Computed values

Au$_2$Ta (#71)
functional: rSCAN
density of states within about 0.2 eV of the Fermi level: 0.371 states/eV per atom
mean Fermi velocity: 5.030 10⁵ m/s

2H-TaS$_2$ (#194)
functional: r2SCAN+rVV10
density of states within about 0.2 eV of the Fermi level: 0.755 states/eV per atom

Ag$_2$LiPt$_5$ (#139), (001) biaxial strain, ε = -3%
functional: DFT (r2SCAN)
density of states within about 0.2 eV of the Fermi level: 0.600 states/eV per atom
energy relative to the unstrained cell: 25.19 meV/atom
mean in-plane stress, positive in tension: -9.273 GPa

cubic TaC
functional: DFT (PBEsol)
density of states within about 0.2 eV of the Fermi level: 0.309 states/eV per atom
mean Fermi velocity: 9.583 10⁵ m/s

Ag$_2$Cu$_3$Rh$_4$ (#44)
functional: DFT (PBEsol)
density of states within about 0.2 eV of the Fermi level: 1.249 states/eV per atom

Cu$_4$AuCa$_2$As$_3$ (#115)
functional: v2-sregTM
density of states within about 0.2 eV of the Fermi level: 0.312 states/eV per atom

CuV (#123), with the lattice vectors of VRh
functional: DFT (r2SCAN)
density of states within about 0.2 eV of the Fermi level: 1.316 states/eV per atom
mean Fermi velocity: 2.954 10⁵ m/s
elastic constant C11: 118.4 GPa
elastic constant C12: 123.8 GPa
elastic constant C13: 122.3 GPa
elastic constant C33: 188.1 GPa

Sc$_2$LaSi$_4$ (#71)
functional: hybrid DFT (HSE06)
density of states within about 0.2 eV of the Fermi level: 0.306 states/eV per atom

Co$_3$CrSc$_2$ (#166)
functional: TM
density of states within about 0.2 eV of the Fermi level: 0.771 states/eV per atom

In$_2$SnSe$_4$ (#166)
functional: DFT-LDA
density of states within about 0.2 eV of the Fermi level: 0.101 states/eV per atom

Al$_2$Ir$_3$Mo (#123)
functional: WC
density of states within about 0.2 eV of the Fermi level: 0.291 states/eV per atom

BiTe (P63/mmc)
functional: hybrid DFT (HSE06)
remark: doubtful
density of states within about 0.2 eV of the Fermi level: 0.913 states/eV per atom

Zr$_3$Mg$_5$ (#139), (001) biaxial strain, ε = -3%
functional: DFT-LDA
density of states within about 0.2 eV of the Fermi level: 0.931 states/eV per atom

Ni$_5$Mo (#189)
functional: hybrid DFT (HSE06)
density of states within about 0.2 eV of the Fermi level: 0.507 states/eV per atom

Nb8Re (I4/mmm), at 16 GPa
functional: hybrid DFT (HSE06)
density of states within about 0.2 eV of the Fermi level: 0.867 states/eV per atom

NbHfCdC (#10)
functional: DFT (r2SCAN)
density of states within about 0.2 eV of the Fermi level: 0.502 states/eV per atom
shear modulus (Hill average): 73.44 GPa
Young's modulus (Hill average): 186.3 GPa
Poisson's ratio (Hill average): 0.268
longitudinal speed of sound in a polycrystal: 4.833 km/s
transverse speed of sound in a polycrystal: 2.720 km/s

Nb4Zn (Fmmm), on the lattice of Nb4Au
functional: DFT (PBEsol)
density of states within about 0.2 eV of the Fermi level: 0.939 states/eV per atom

Hf$_5$TeS$_3$ (#8)
functional: DFT-LDA
density of states within about 0.2 eV of the Fermi level: 0.504 states/eV per atom

ScGe$_2$BiS$_5$ (#160)
functional: DFT-LDA
density of states within about 0.2 eV of the Fermi level: 0.257 states/eV per atom

Nb5V2 (I4/mmm)
functional: MS-B86bl
density of states within about 0.2 eV of the Fermi level: 1.528 states/eV per atom

A15 V$_3$Si, -1% uniaxial deformation along [110]
functional: DFT (PBEsol)
density of states within about 0.2 eV of the Fermi level: 1.471 states/eV per atom
energy relative to the unstrained cell: 0.030 meV/atom
uniaxial stress, positive in tension: -1.179 GPa

Nb$_3$S$_2$Te$_4$ (#156), under 4.5 GPa
functional: r2SCAN+D3(BJ)
density of states within about 0.2 eV of the Fermi level: 0.957 states/eV per atom

Mn6ZnSn (Pm), at 4 GPa
functional: DFT (r2SCAN)
remark: doubtful: the cell isn't fully relaxed
density of states within about 0.2 eV of the Fermi level: 0.785 states/eV per atom
spin polarisation near the Fermi level: -3.67 %
largest spin moment on one atom: 3.739 μB

Ni$_3$S (#12)
functional: SOGGA
density of states within about 0.2 eV of the Fermi level: 0.933 states/eV per atom

Al$_4$NiCoRu$_2$ (#99), with the lattice vectors of Ru$_2$PtNiAl$_4$
functional: DFT (r2SCAN)
density of states within about 0.2 eV of the Fermi level: 0.527 states/eV per atom
shear modulus (Hill average): 99.80 GPa
Young's modulus (Hill average): 246.6 GPa
elastic constant C11: 255.1 GPa
elastic constant C12: 99.71 GPa
elastic constant C13: 97.71 GPa

Zn$_2$RuTi$_3$ (#123), +2% uniaxial deformation along [001]
functional: WC
density of states within about 0.2 eV of the Fermi level: 0.485 states/eV per atom

ZrS (P4/nmm), +1% uniaxial strain along [100]
functional: DFT (PBEsol)
density of states within about 0.2 eV of the Fermi level: 0.660 states/eV per atom
mean Fermi velocity: 5.033 10⁵ m/s
energy relative to the unstrained cell: 0.342 meV/atom
uniaxial stress, positive in tension: 0.813 GPa

BiCuSb (#107), with the lattice vectors of CuInSb
functional: DFT-LDA
density of states within about 0.2 eV of the Fermi level: 0.538 states/eV per atom

Cd$_5$CaAs$_4$ (#164), with the lattice vectors of CaMg$_5$As$_4$
functional: DFT (PBEsol)
density of states within about 0.2 eV of the Fermi level: 0.154 states/eV per atom

AlFeOsTi (#216), (001) biaxial strain, ε = +3.6%
functional: WC
density of states within about 0.2 eV of the Fermi level: 0.764 states/eV per atom
mean Fermi velocity: 2.525 10⁵ m/s
spin polarisation near the Fermi level: -72.49 %
largest spin moment on one atom: 1.053 μB

Co$_5$Zr (#65)
functional: PBEsol+SOC
density of states within about 0.2 eV of the Fermi level: 0.919 states/eV per atom
largest spin moment on one atom: 1.328 μB
largest orbital moment on one atom, in size: 0.055 μB
energy relative to the F-43m structure: 51.60 meV/atom

NiCuTi$_4$ (#123), under 8 GPa
functional: mBEEF
density of states within about 0.2 eV of the Fermi level: 0.590 states/eV per atom